Task: estimate the r2SCAN+U result for Ba<sub>2</sub>Fe<sub>3</sub>O<sub>8</sub> (space group P-1).
Answer: bulk modulus 91 GPa

Task: estimate the DFT-r2SCAN result for TiRhIr (space group P6<sub>3</sub>/mmc).
Answer: states at the Fermi level 0.49 per eV per atom

Task: estimate the DFT-r2SCAN result for BaSrCa<sub>2</sub>Rh (space group P4/mmm).
Answer: permittivity at 633 nm (ε1) -1.4 and permittivity at 633 nm (ε2) 11

Q: What does DFT-r2SCAN give for VCr<sub>3</sub> (space group Immm)?
A: The states at the Fermi level per eV per atom of its element (V 3d) is 0.99 and the states at the Fermi level per eV per atom of its element (Cr 3d) is 0.36.

Q: What does DFT-r2SCAN give for Ca<sub>2</sub>NiRh<sub>4</sub>B<sub>4</sub> (space group Fmmm)?
A: The mean Bader charge (Ca) is 1.41 e, the mean Bader charge (Ni) is -0.18 e, the mean Bader charge (Rh) is -0.49 e and the mean Bader charge (B) is -0.16 e.

Task: estimate the DFT-r2SCAN result for Sr<sub>5</sub>Mn<sub>2</sub>N<sub>6</sub> (space group C2/c).
Answer: mean Bader charge (Sr) 1.44 e, mean Bader charge (Mn) 1.31 e and mean Bader charge (N) -1.63 e

Q: What does DFT-r2SCAN give for Y<sub>2</sub>TiAu<sub>3</sub>Al<sub>4</sub> (space group P-4m2)?
A: The net moment is 0.0 μB/atom.

Q: What does r2SCAN+rVV10 give for Rb<sub>2</sub>LiNbCl<sub>6</sub> (space group C2/m)?
A: The net moment is 0.0 μB/atom.

Q: What does DFT-r2SCAN give for K<sub>6</sub>MgO<sub>4</sub> (space group P6<sub>3</sub>mc)?
A: The volume is 18 Å³/atom.

Q: What does r2SCAN+rVV10 give for In<sub>2</sub>ZrF<sub>6</sub> (space group P-3m1)?
A: The hole mass (in the ab plane) is 0.23 m_e and the hole mass (along c) is 12 m_e.

Task: estimate the DFT-HSE06 result for Co<sub>6</sub>GeSi (space group P4/mmm).
Answer: theoretical band gap 0.0 eV

Task: estimate the r2SCAN+rVV10 shifted to the HSE06 gap result for Rb<sub>4</sub>La<sub>3</sub>YS<sub>8</sub> (space group R-3m).
Answer: onset of direct absorption at 1 per μm 3.61 eV, theoretical onset above band gap 0.25 eV, onset of direct absorption at 10 per μm 3.83 eV, direct absorption at 589 nm 0.00 per μm and efficiency of an ideal solar cell 0.5 μm thick by direct absorption 0.8 %

Task: estimate the DFT-r2SCAN result for Zr3Ru2Cu (space group P4/mmm).
Answer: colour CIELAB (L*) 77, colour CIELAB (a*) 0.00, colour CIELAB (b*) 7 and colour CIELAB (C*) 7

Task: estimate the DFT-r2SCAN result for RbInZrF<sub>6</sub> (space group P-31c).
Answer: hole mass (in the ab plane) 2.9 m_e and hole mass (along c) 0.55 m_e

Task: estimate the DFT-r2SCAN result for La<sub>2</sub>MnAl<sub>3</sub> (space group R-3m).
Answer: resistivity times mean free path along worst axis 18.6 ×10⁻¹⁶ Ω m² and spin polarisation of current 45 %

Q: What does DFT-r2SCAN give for Sc<sub>3</sub>Zn<sub>2</sub>Ga (space group P4/mmm)?
A: The nearest neighbours (Sc–Zn) is 2.87 Å and the nearest neighbours (Sc–Ga) is 2.90 Å.